isolated zirconium in 3.2-nm-thick HfO2 atop 1.6-nm-thick SiO2 was studied in HSE06 trap levels in multiphonon rate equations with Poisson's equation, where its log10 of the threshold drift in mV equals -0.535.